{"formula": "monoclinic AgCuSnSe3", "sg": "Cm, no. 8", "xc": "GGA-PBEsol", "volume [Å³/atom]": 24.8}
{"formula": "Ba3ZrTi2O9", "sg": "P4mm", "case": "at 10 GPa", "xc": "rigid-ion Morse (force field)", "volume [Å³/atom]": 12.8}